{"compound": "MgZnGa4O8", "space_group": "#216", "method": "MACE-MPA-0 (machine-learned potential)", "enthalpy of formation [eV atom⁻¹]": -2.11}